[DD-PBE0 on HSE06 geometries] monoclinic zirconia (P21/c, No. 14), point defect H_i, charge 0, spin 1/2, about C1 symmetry, nucleus: Zr with 7 O at 2.05 to 2.30 Å, 5.71 Å from the atom with the most spin (remark: hardly checked against measurements for such a metal; this charge is never the stable one; the orbital term is left out, and may be large; the isotropic part lacks core polarization): ⁹¹Zr dipolar hyperfine term T (A∥ = a_iso + 2T) = 0.41 MHz